ferroelectric orthorhombic HfO₂, N–H defect pair (N_O–Hᵢ), charge -1, spin 1/2, on the O site with 3 Hf at a mean 2.10 Å, about C1 symmetry, nucleus: H with 1 N at 1.02 Å and 2 Hf at 2.37 to 2.41 Å, part of the defect, 2.76 Å from the atom with the most spin
functional: r2SCAN on HSE06 geometries
remark: this charge is never the stable one; the electron may be partly the host's own
isotropic ¹H hyperfine coupling a: 1.49 MHz
axial ¹H hyperfine coupling b (A∥ = a + 2b): 1.33 MHz
net spin on the atom (in its Voronoi cell): 0.005 electrons